{"compound": "wurtzite BeO", "space_group": "P63mc, hexagonal", "system": "-1% uniaxial strain along [11-20]", "method": "HSE06+BSE", "exciton binding energy (lowest direct state) [eV]": 0.660, "E_opt (first bright exciton) [eV]": 8.928, "refractive index n at 589 nm with electron-hole interaction": 1.792, "experimental value": "unstrained BeO (hexagonal, P63mc): refractive index = 1.719 (293 K); unstrained BeO (wurtzite, P63mc): exciton binding energy = 175 meV"}